Calculated properties

Formula, Space group, Case, Functional, Computed widest band gap in the vicinity of the Fermi level [eV], Computed energy of the lowest unoccupied state relative to the highest occupied state [eV]
Sn2Ge3SiN8, R3m, "neutral Sn vacancy (6-fold site), 28-atom cell", r2SCAN+D3(BJ), 0.587, 0.000